First-principles data

triclinic HgGa2SeS3 (P1, No. 1) by HSE06+D3 => net magnetic moment μ 0.00 μB/atom
WOSe2 (P4/nbm) by r2SCAN+rVV10 => E_f -0.74 eV per atom
tetragonal ordered Mg0.5Zn0.5O (P4/mmm, No. 123) by r2SCAN+rVV10 => D_calc 5.35 g/cm³, cohesive energy per atom 4.61 eV per atom
MoS2: monolayer MoS2 with 1 Mo, 1 O and 2 H added, structure 06a389 by our DFT code (PBEsol) => total energy change from the initial state -0.94 eV
rhombohedral Ag3RhCl6 (R3, No. 146) by an optimally tuned hybrid (PBE-based, with a spin-orbit correction) => calculated Eg^dir − Eg (optimally tuned hybrid) 0.14 eV
Ca in GaN by VASP (PBE+U) => energy of the defect level above the VB edge 0.6873 eV, hole capture barrier height 0.0365 eV, DLTS peak temp. 289 K, electron radiative capture coefficient 0.171 10⁻¹³ cm³/s
tetragonal GdCoC (P42/mmc, No. 131) by r²SCAN => net magnetic moment μ 0.00 μB/atom
rhombohedral Al4C3 by DD-RSH-CAM => calculated DD-RSH-CAM minimum direct gap minus fundamental gap 0.74 eV